Calculated properties

With r²SCAN+rVV10, we obtain for ordered CuSn$_{1.5}$Si$_{0.5}$N$_2$ in Pm a magnetization M of 0.0 Bohr magnetons per atom. Calculations on Ti2MnIr in Pm with DFT-r2SCAN yield a magnetization M of 0.6 Bohr magnetons per atom. With DFT-r2SCAN, we obtain for Mg3ScN3 in Ima2 a magnetization M of 0.0 Bohr magnetons per atom. With DFT-r2SCAN, we obtain for CoPd2Be3 in P-3m1 a magnetization M of 0.0 Bohr magnetons per atom. Calculations on AlMn$_3$C$_2$ in P6$_3$/mmc with DFT-r2SCAN yield a magnetization M of 0.0 Bohr magnetons per atom. With DFT-r2SCAN, we obtain for Ti$_2$BC in C2/m a magnetization M of 0.0 Bohr magnetons per atom. With r²SCAN+rVV10, we obtain for InBiO$_3$ in P2$_1$/c a magnetization M of 0.0 Bohr magnetons per atom. With HSEsol, we obtain for NaBaInP2 in I-4m2 a magnetization M of 0.0 Bohr magnetons per atom. With DFT-PBEsol, we obtain for W$_6$TiSc$_3$Si$_8$ in P2$_1$ a magnetization M of 0.0 Bohr magnetons per atom. With DFT-r2SCAN, we obtain for Al$_2$N in P3 a magnetization M of 0.0 Bohr magnetons per atom. With HSE06+D3, we obtain for Re(NH$_3$)$_2$O(OH)$_2$·2H$_2$O in C2 (remark: the magnetic order is undecided) a magnetization M of 0.0 Bohr magnetons per atom. Calculations on CuYS$_2$ in P2$_1$/c with r²SCAN+rVV10 yield a magnetization M of 0.0 Bohr magnetons per atom. With r²SCAN+U+rVV10, we obtain for Ba2Pb2NiFe2O8 in I4/mmm a magnetization M of 0.0 Bohr magnetons per atom. With DFT-PBEsol, we obtain for Al$_3$Zn$_5$Cu$_2$Ni$_8$Ta$_2$ in R3m a magnetization M of 0.0 Bohr magnetons per atom. Calculations on CoYGe in P4/nmm with DFT-r2SCAN yield a magnetization M of 0.0 Bohr magnetons per atom. Calculations on LuO in Fm$\bar{3}$m with DFT-r2SCAN yield a magnetization M of 0.0 Bohr magnetons per atom. With DFT-r2SCAN, we obtain for ReNaSiO$_6$ in P$\bar{1}$ a magnetization M of 0.0 Bohr magnetons per atom. Calculations on ScMo2N3 in Fdd2 with DFT-r2SCAN yield a magnetization M of 0.0 Bohr magnetons per atom. With DFT-r2SCAN, we obtain for MoGaYO$_6$ in Pna2$_1$ a magnetization M of 0.0 Bohr magnetons per atom. With optB86b-vdW, we obtain for SbTeS in C2/m a magnetization M of 0.0 Bohr magnetons per atom. Calculations on CaZn3S4 in P63/mmc with DFT-r2SCAN yield a magnetization M of 0.0 Bohr magnetons per atom. Calculations on MnCaSrGeO$_6$ in Pc with DFT-r2SCAN (remark: the magnetic order is undecided) yield a magnetization M of 0.3 Bohr magnetons per atom. With r²SCAN+U, we obtain for NiSc$_2$O$_5$ in C2/c a magnetization M of 0.0 Bohr magnetons per atom. Calculations on RuTi$_2$Si in F$\bar{4}$3m with DFT-r2SCAN yield a magnetization M of 0.5 Bohr magnetons per atom.